At the r²SCAN level, Sc4WRu5 (P4/mmm) shows a near-Fermi-level density of states (DOS, window half-width ≈ 0.2 eV) of 0.517 states/eV per atom.
At the r²SCAN level, a neutral Cs vacancy (next to 4 F and 2 H) in Cs5HF4 (I4/m) (30-atom cell) shows a total spin magnetic moment of the cell of 1 Bohr magnetons and a maximum site-projected spin moment of 0.339 Bohr magnetons.